According to PBEsol, ZnBe3S2Se2 (space group R3m) has an elastic constant C13 of 42.22 GPa, an elastic constant C33 of 179.2 GPa, an elastic constant C44 of 42.45 GPa, a Poisson's ratio (Hill average) of 0.255, a longitudinal speed of sound in a polycrystal of 6.131 km/s and a transverse speed of sound in a polycrystal of 3.514 km/s.
At the PBE level, InScYN3 (space group I4mm) shows an elastic constant C13 of 115.5 GPa, an elastic constant C33 of 233.7 GPa, an elastic constant C44 of 112.5 GPa, a Poisson's ratio (Hill average) of 0.243, a longitudinal speed of sound in a polycrystal of 6.994 km/s and a transverse speed of sound in a polycrystal of 4.074 km/s.
At the PBE level, ordered Cs0.25K0.75Cl (space group R-3m) shows an elastic constant C13 of 12.03 GPa, an elastic constant C33 of 24.13 GPa, an elastic constant C44 of 11.69 GPa, a Poisson's ratio (Hill average) of 0.275, a longitudinal speed of sound in a polycrystal of 3.397 km/s and a transverse speed of sound in a polycrystal of 1.893 km/s.
At the r²SCAN level, Be3ZnS2Te2 (space group R3m) shows an elastic constant C13 of 32.43 GPa, an elastic constant C33 of 149.9 GPa, an elastic constant C44 of 39.19 GPa, a Poisson's ratio (Hill average) of 0.241, a longitudinal speed of sound in a polycrystal of 5.451 km/s and a transverse speed of sound in a polycrystal of 3.185 km/s.